With r2SCAN+rVV10, we obtain for a neutral Sb atom on Si's site in hydrogen-terminated Si(001)-2×1 surface, in-plane strain +3.0% (positive = tensile) (periodic surface cell, 2.51 nm²) an average Sb–host bond length for Sb in the sixth atomic layer of 2.59 Å, a mean length of the Sb atom's bonds to the host (in the ninth atomic layer) of 2.58 Å and a mean length of the Sb atom's bonds to the host (in the top atomic layer, without that site's H) of 2.65 Å.